crystal  system  theory  remark  result
Al–Cr pair (neutral atoms, isolated)  lowest-energy state found, zero impact parameter, as a function of c.m. collision energy  scalar-relativistic ωB97M-V  not checked against measurements  distance of closest approach r0 at E = 1000 eV 0.4326 Å; distance of closest approach r0 at E = 3000 eV 0.2831 Å
Li–Co pair (neutral atoms, isolated)  lowest-energy state found, zero impact parameter, as a function of c.m. collision energy  scalar-relativistic Hartree-Fock  not checked against measurements  distance of closest approach r0 at E = 3000 eV 0.1513 Å
P–Ru pair (neutral atoms, isolated)  lowest-energy state found, zero impact parameter, as a function of c.m. collision energy  scalar-relativistic ωB97M-V  not checked against measurements  distance of closest approach r0 at E = 1000 eV 0.535 Å; distance of closest approach r0 at E = 3000 eV 0.3642 Å
Ru–Os pair (neutral atoms, isolated)  lowest-energy state found, zero impact parameter, as a function of c.m. collision energy  scalar-relativistic LDA  not checked against measurements  distance of closest approach r0 at E = 300 eV 0.948 Å; distance of closest approach r0 at E = 1000 eV 0.724 Å; distance of closest approach r0 at E = 3000 eV 0.532 Å
O–Tl pair (neutral atoms, isolated)  lowest-energy state found, zero impact parameter, as a function of c.m. collision energy  scalar-relativistic MP2  not checked against measurements; lacks spin-orbit coupling, which matters here  distance of closest approach r0 at E = 1 eV 1.531 Å; distance of closest approach r0 at E = 3 eV 1.471 Å; distance of closest approach r0 at E = 10 eV 1.346 Å; distance of closest approach r0 at E = 30 eV 1.173 Å; distance of closest approach r0 at E = 100 eV 0.938 Å; distance of closest approach r0 at E = 300 eV 0.716 Å
In–Bi pair (neutral atoms, isolated)  lowest-energy state found, zero impact parameter, as a function of c.m. collision energy  scalar-relativistic PBE0  not checked against measurements; lacks spin-orbit coupling, which matters here  distance of closest approach r0 at E = 1 eV 2.196 Å; distance of closest approach r0 at E = 3 eV 2.048 Å; distance of closest approach r0 at E = 10 eV 1.816 Å; distance of closest approach r0 at E = 30 eV 1.568 Å; distance of closest approach r0 at E = 100 eV 1.287 Å
Nb–Rh pair (neutral atoms, isolated)  lowest-energy state found, zero impact parameter, as a function of c.m. collision energy  scalar-relativistic ωB97M-V  not checked against measurements  distance of closest approach r0 at E = 1000 eV 0.679 Å; distance of closest approach r0 at E = 3000 eV 0.4811 Å
Ne–Al pair (neutral atoms, isolated)  lowest-energy state found, zero impact parameter, as a function of c.m. collision energy  scalar-relativistic ωB97M-V  not checked against measurements  distance of closest approach r0 at E = 1 eV 1.899 Å; distance of closest approach r0 at E = 3 eV 1.543 Å; distance of closest approach r0 at E = 10 eV 1.237 Å; distance of closest approach r0 at E = 30 eV 1.007 Å; distance of closest approach r0 at E = 100 eV 0.777 Å; distance of closest approach r0 at E = 300 eV 0.535 Å